{"compound": "CoGe2Ni", "space_group": "Pmn21, #31", "method": "SevenNet-0 (machine-learned potential)", "ΔEf [eV/atom]": -0.3}
{"compound": "TaNb2WO8", "space_group": "Cmm2", "method": "DFT (r2SCAN)", "remark": "doubtful: it includes the strain energy of another functional's geometry", "ΔEf [eV/atom]": -2.6}
{"compound": "CNZr2", "space_group": "C2/m, #12", "method": "RPBE", "remark": "doubtful: it includes the strain energy of another functional's geometry", "ΔEf [eV/atom]": -1.4}
{"compound": "SnGe2SeTe2", "space_group": "P3m1", "method": "MACE-MPA-0 (machine-learned potential)", "ΔEf [eV/atom]": -0.2}